DFT results

Crystal  Space group  System  Method  Remark  Result  expt.
lead selenide (PbSe)  Cmcm, #63  nanosheet, 1 layer thick  PBE  -  electron affinity 3.11 eV  PbSe (Fm-3m): electron affinity 4.2 eV
molybdenite (molybdenum disulphide)  P6₃/mmc, #194  As atom occupying a S lattice site (As_S), +2% equibiaxial strain parallel to (0001), As doping level 25%  MS2  -  calculated gap between filled and empty levels 0.000 eV  -
CoNiGeSi  P21/m  (010) surface, 6.5 Å film  PBEsol  -  density of states within about 0.2 eV of the Fermi level 0.725 states/eV per atom  -
wurtzite cadmium oxide  -  neutral native Cd interstitial (Cdᵢ), cell size N_atoms = 36  PBE+D3  -  calculated gap between filled and empty levels 0.000 eV  -
Cd₄ZnTe₅  Imm2, #44  (100) slab, slab thickness = 9.2 Å  LDA  doubtful: it includes the strain energy of another functional's geometry  surface energy 0.39 J/m²  -
CaMnFeP₂  I-4m2, #119  (100) slab, slab thickness = 7.6 Å  PET-OMat-S (machine-learned potential)  -  surface energy 1.59 J/m²  -
sodium ferrite (NaFeO₂)  C2/m, #12  -  PBEsol  -  lattice constant a 5.357 Å; lattice constant b 2.930 Å; lattice constant c 5.590 Å  -
InCu₃O₂  R-3m, #166  (0001) slab, slab thickness = 13.0 Å  PBEsol  -  electron affinity 4.05 eV  -